DFT results

Within r2SCAN meta-GGA, Rh2PuSi2 in I4/mmm, No. 139 is found to have a free-carrier plasma energy without interband screening of 1.84 eV, a lowest bulk plasmon energy of 17.33 eV, a plasmonic quality factor −ε1/ε2 at 633 nm of 0.18, a solar energy absorption of an opaque layer of 44 %, a VLT (10 nm film) of 28 % and a width of the energy range where the principal components of Re ε differ in sign of 0.00 eV.
Within r2SCAN meta-GGA, TlAg6O11N in Fmm2, No. 42 is found to have a free-carrier plasma energy without interband screening of 1.79 eV, a minimum unscreened plasma energy over polarizations of 1.71 eV, a lowest bulk plasmon energy of 1.19 eV, a spectral width of the transmission window above the plasmon of 0.00 eV, a solar energy absorption of an opaque layer of 67 % and a VLT (10 nm film) of 43 %.
Mo2EuTlO8 in Pbcn, No. 60 was studied in r2SCAN meta-GGA, where its europium 4f occupation number per atom equals 6.1, its europium 4f band centre (filled states only, valence band top at zero) equals -1.15 eV, its molybdenum 4d occupation number per atom equals 3.4, its molybdenum 4d band centre (filled states only, valence band top at zero) equals -4.09 eV, its oxygen 2p occupation number per atom equals 4.7 and its oxygen 2p band centre (filled states only, valence band top at zero) equals -2.37 eV.
TlKRbCl3 in P21/m, No. 11 was studied in r2SCAN+rVV10, where its electron DOS effective mass equals 5.1 m_0, its effective conduction band density of states (300 K) equals 2.9e+20 per cm³, its ΔE to next CB equals 0.00 eV, its mh* equals 3.4 m_0, its density of states effective mass of holes equals 5.0 m_0 and its NV (300 K) equals 2.8e+20 per cm³.
Within r2SCAN meta-GGA, AgCu3 in P-1, No. 2 is found to have a N(EF) of 0.27 per eV per atom.
Within r2SCAN meta-GGA, Zr2HfScO in P4/mmm, No. 123 is found to have an average net Bader charge per Sc atom of 1.29 e, an average net Bader charge per Hf atom of -0.79 e, an average net Bader charge per Zr atom of 0.52 e and an average net Bader charge per O atom of -1.54 e.
Zn3PtRh2Y3 in P-62m, No. 189 was studied in r2SCAN meta-GGA, where its N(EF) equals 0.61 per eV per atom.
Al6RuFe5 in P2/m, No. 10 was studied in r2SCAN meta-GGA, where its B0 equals 144 GPa.